Computed values

According to PBE0-D3(BJ)/SMD//B3LYP-D4, the breaking of the Si-Ge bond in a cluster model of SiGe, SiH3-GeH3, on reaction with HF in the aqueous phase (3 further explicit waters, etchant at 1 mol/L, an alternative to the lowest path found, associative path) (remark: this method missed its lab check; rough, as a constrained structure stands in for a saddle; ωB97M-V's barriers for Ge and SiGe are far above those from measured etch rates) has a Gibbs energy barrier at 25 °C (largest rise from the reactants or any minimum reached first) of 93.4 kJ/mol.